With HSE06 ΔSCF on r²SCAN+rVV10 geometries, we obtain for a surface Ga atom (bonded to 3 As, and to Cl and Zr of the adsorbate; 0.6 Å below the adsorbate-free surface's top heavy atom) beside intact adsorbed ZrCl4 on clean GaAs(110) slab (0.74 nm⁻² coverage) (remark: its lab check passed, but had no case like this; its calibration, in a metal, may not carry over) a Ga 2p3/2 binding energy (referenced to the vacuum level of the adsorbate-free surface, calibrated to one measured line) of 1122.13 eV.
With r²SCAN ΔSCF on r²SCAN+rVV10 geometries, we obtain for a surface Ga atom (bonded to 3 O, and to N of the adsorbate; 0.9 Å below the adsorbate-free surface's top heavy atom) beside reacted Hf(NEtMe)4 (turned into C12H33HfN4 (with H from the slab, on Ga and O)) on amorphous InGaZnO4 with 6.9 OH per nm² (coverage 0.43 per nm²) (remark: its lab check passed, but had no case like this; one small patch, and a learned potential made the glass; the surface is metastable, as it has a lower form; its calibration, in a metal, may not carry over; other products may be lower) a Ga 2p3/2 binding energy (referenced to the vacuum level of the adsorbate-free surface, calibrated to one measured line) of 1121.92 eV.
With r²SCAN ΔSCF on r²SCAN+rVV10 geometries, we obtain for a surface Ga atom (bonded to 5 O, and to O of the adsorbate; 1.7 Å below the adsorbate-free surface's top heavy atom) beside the adsorbed product of the step O-ZnEt* + H2O → O-Zn(OH)* + C2H6 (earlier: ZnEt2 binds at O-H and loses Et as C2H6) on hydroxylated β-Ga2O3(010) surface with 5.8 terminal and 5.8 bridging OH groups per nm² (0.73 nm⁻² coverage) (remark: its lab check passed, but had no case like this; its calibration, in a metal, may not carry over; the product may have lower forms) a Ga 2p3/2 binding energy (referenced to the vacuum level of the adsorbate-free surface, calibrated to one measured line) of 1122.57 eV.
With r²SCAN ΔSCF on r²SCAN+rVV10 geometries, we obtain for a surface Ga atom (bonded to 3 N, and to N of the adsorbate; level with the adsorbate-free surface's top heavy atom; Ga-N 1.92 to 1.96 Å, Ga-adsorbate N 1.96 Å) beside intact adsorbed Ti(NMe2)4 on clean GaN(10-10) slab (1.01 nm⁻² coverage) (remark: its lab check passed, but had no case like this; partly dissociated, with a bond stretched by over 18%; its calibration, in a metal, may not carry over) a Ga 2p3/2 binding energy (referenced to the vacuum level of the adsorbate-free surface, calibrated to one measured line) of 1121.96 eV.